## amorphous InGaZnO4 with a low mass density of 5.24 g cm⁻³, In atom (bonded to 5 O; 2.68 Å from the defect) at interstitial H (charge -1; as H on metal; nearest metals Ga at 1.6 Å, In at 2.7 Å, Ga at 2.7 Å, Ga at 2.9 Å and Zn at 2.9 Å)
DFT (r2SCAN) results
remark: such values missed their lab check, which had only other elements; a learned potential made the glass; usually not the lowest form at this charge
quadrupole coupling C_Q of ¹¹⁵In: -381 MHz
field-gradient asymmetry η: 0.46